crystal & case & functional & remark & ⁶⁹Ga principal hyperfine coupling constant (smallest in magnitude) [MHz] & ⁶⁹Ga principal hyperfine coupling constant (second largest in magnitude) [MHz] & ⁶⁹Ga principal hyperfine coupling constant (largest in magnitude) [MHz] \\
\hline
gallium mononitride (GaN) & W$_{\mathrm{Ga}}$, charge +1, spin 1, about C3v symmetry, nucleus: Ga with 4 N at 1.94 to 1.98 Å, 3.28 Å from the atom with the most spin, mean of 3 alike & DFT-HSE06 & the isotropic part lacks core polarization & 40.3 & 40.6 & 47.6 \\